{"compound": "langbeinite-type thallium cadmium sulfate", "method": "vdW-DF-cx", "isotropic modulus of rigidity [GPa]": 20.4, "Young's modulus (isotropic average) [GPa]": 51.3, "isotropic Poisson ratio ν": 0.255, "single-crystal elastic constant C11 [GPa]": 63.8, "single-crystal elastic constant C12 [GPa]": 20.5, "single-crystal elastic constant C13 [GPa]": 20.5, "experimental value": "C11 78 GPa (I (cubic), single crystal, Brillouin scattering), C12 30.6 GPa (I (cubic), single crystal, Brillouin scattering)"}